gallium(II) sulfide (GaS) (Pnnm), +2% strain along [100], no Poisson relaxation by SevenNet-l3i5 (machine-learned potential) → energy relative to the unstrained structure 0.874 meV/atom, uniaxial normal stress (compression negative) 0.567 GPa
Ti2W (I4/mmm), +1.5% biaxial strain in the (001) plane by HISS → cell volume per atom 16.7 Å³ per atom